{"compound": "orthorhombic (Pca2_1) Hf₀.₅Zr₀.₅O₂(001) ferroelectric capacitor with Ti-terminated TiN(111) electrodes at zero bias", "system": "8 cation planes thick, ordered alloy, rock-salt TiN strained to fit the film, abrupt single-domain model, polarization counted from cubic fluorite, with W in place of all the outermost cations and 1 O added for each outermost cation at its top interface, polarized toward the top interface", "method": "TASK on r2SCAN+rVV10 geometries", "remark": "not checked against measurements; sensitive to spin; the reference film became distorted at an interface", "Φn(top interface) − Φn(stoichiometric top interface) [eV]": 2.11}